InGaZnO4 (amorphous, quench rate = 270 K/ps), Ga atom (with a share of the trapped electrons; neighbours O at 1.83, 1.84 and 1.91 Å; nearest metal Ga at 2.45 Å; 1.44 Å from the defect) at an O vacancy (charge 0; the missing O was bonded to 1 In and 2 Ga; nearest metals Ga at 1.4 Å, Ga at 1.5 Å, In at 2.3 Å, In at 3.3 Å and In at 3.7 Å)
functional: r²SCAN
remark: not checked against measurements; a learned potential made the glass; includes a lasting rearrangement of the glass; with the core hole its sign may differ
initial-state Ga 1s binding energy relative to the average for gallium in the defect-free film: 0.08 eV
change in the atom's initial-state Ga 1s binding energy on introducing the defect: 0.39 eV